Computed values

optB88-vdW//r²SCAN+rVV10 predicts that the reaction RuO4 → RuO3* + O* at a full inhibitor layer of butanethiol (bound by BuSH → C4H9S* + ½ H2; 5.7 per nm²) on bare (0001) face of ruthenium (surface cell area 1.57 nm²) (remark: not checked against measurements; the inhibitors move aside, over an unknown barrier) has a reaction energy from the separated reactants to the adsorbed products of -2.91 eV.

r²SCAN+rVV10//rev-vdW-DF2 predicts that the reaction MoH2(cyclo[C(CHCH3)CHCHCHCH])(EtCp)* → MoH2(EtCp)* + cyclo[C(CHCH3)CHCHCHCH]* on Mo(110) (remark: this method puts whole depositions too far uphill) has a reaction energy relative to isolated adsorbed species, without coadsorbate interactions of -0.33 eV.